rev-vdW-DF2 gives CH3C(CH3)O adsorbed at the Al-terminated γ-TiAl(110) surface a nearest-neighbour C_ads–Al_surf distance of 2.08 angstrom, a nearest-neighbour O_ads–Al_surf distance of 1.94 angstrom, a nearest-neighbour O_ads–Ti_surf distance of 2.15 angstrom, an intramolecular C–C bond length of the adsorbed species of 1.51 angstrom and a carbon–oxygen bond length in the adsorbate of 1.55 angstrom.
harmonic transition-state theory on rev-vdW-DF2 gives the reaction CH2N* → CH2* + N* on Al/Ir-terminated IrAl(110) (remark: this method missed its lab check on barriers) a log10 of the forward rate constant in s⁻¹ at 200 °C of -8.1, a log10 of the forward rate constant in s⁻¹ at 300 °C of -4.3, a log10 of the forward rate constant in s⁻¹ at 400 °C of -1.7 and a log10 of the site-normalized backward rate constant in s⁻¹ at unit coverages, 300 °C of 2.0.
r2SCAN+rVV10 predicts that the reaction Si-C + H2 → Si-H + H-C of one molecule with one Si-C bond in hydrogenated amorphous silicon carbide (SiC:H) with 42% H (modelled as Si40C44H60) (at one 1.88 Å bond picked as typical, with the attacked Si bonded to 4 C, and the leaving C to 2 H and 2 Si at angles of 107°, 108° and 111° to the bond, at the transition state) (remark: the glass is a bond-switching model; other bonds change too) has a Bader charge on the attacked Si atom of 2.73 e, an atoms-in-molecules (AIM) net charge of the leaving carbon of -1.14 e, a q_Bader(attacking H of the molecule) of -0.52 e and a q_Bader(transferred H) of 0.10 e.
r2SCAN ΔSCF gives a F atom occupying an O lattice site complexed with a vacant O site in Si2N2O (space group Cmc21, No. 36) (charge -1, atom: Si with 1 F at 1.77 Å, 3 N at 1.79 to 1.93 Å and 1 Si at 2.44 Å, 1.2 Å from the defect) (remark: such values missed their lab check; the frozen core may make Si's shifts 10 to 20% too large) a change in silicon 2p binding energy from its perfect-crystal value of -1.27 eV, an initial-state term of ΔEB(Si 2p) (defective minus perfect crystal) of -0.74 eV and a final-state term of the Si 2p CLS (referenced to the defect-free bulk) of -0.53 eV.
r2SCAN ΔSCF on HSE06 geometries predicts that a Ge atom (bonded to 2 Si at 2.37 to 2.38 Å and 2 Ge at 2.40 to 2.41 Å; 7.4 Å into the Si0.5Ge0.5 from the Si0.5Ge0.5/SiO2 interface at the channel's upper face) in a stack of Si0.5Ge0.5(001) channel strained to Si with HfO2/SiO2 as gate dielectric (remark: atoms' shifts narrowly missed their lab check; one small model of the interface; the alloy is an ordered stand-in) has a core-level shift (CLS) of Ge 2p from its mean binding energy at interior sites of the Si0.5Ge0.5 of -0.04 eV.
GGA-PBEsol gives B-steps, running along a close-packed direction with triangular microfacets, on the (111) surface of NiSi2 (fluorite structure, unreconstructed, terrace ending in a whole Si-Ni-Si layer, one layer high, from the vicinal (331) surface with terraces 7.7 Å wide, lowest-energy edge termination in PBEsol at midway chemical potentials, whose least coordinated atom is Ni with 6 neighbours, stoichiometric, for the Si atom with 6 neighbours within 2.80 Å) a z − z_bulk (z along the outward normal of the vicinal surface) of -0.11 angstrom and an average change from bulk in the lengths of bonds to neighboring atoms of -1.7 %.
transition-state theory on r2SCAN+rVV10 predicts that tricarbonyl(trimethylenemethane)ruthenium adsorbed on a full inhibitor layer of 3-hexyne (bound by hexyne + H* → C6H11*; 2.7 per nm²) on amorphous MoO3 with 4.1 × 10¹⁴ OH/cm² (model of Mo native oxide) (in-plane cell area 1.46 nm²) (remark: not checked against measurements; one patch of a glass that a learned potential made; with estimated vibrations) has a log10 k_des (k_des in s⁻¹) for desorption of the intact molecule at 150 °C of 12.5.
r2SCAN+rVV10 predicts that Zr(NMe2)4 adsorbed on bare TiN(100) (non-dissociative adsorption, θ = 0.86 nm⁻²) has a surface distortion energy of 0.61 eV, an E_def(adsorbate) of 1.69 eV, an interaction energy between the distorted adsorbate and distorted surface of -5.44 eV and a nonlocal vdW term of the adsorption energy of -1.27 eV.